Simulation summary

DFT-PBEsol predicts that a (10-10) film of cobalt platinum oxide CoPt2O6 (approximately 13 Å thick, indexed in the unit cell of the ordered structure) has a net magnetic moment of 0.33 μB/atom.